Computed values

Mg₂Ir₅ZnB₂ (magnesium iridium zinc boride) (P4/mbm), V_B⁰ defect, 40-atom host supercell | r²SCAN | D(E) averaged from about 0.4 eV below to about 0.4 eV above E_F 0.438 states/eV per atom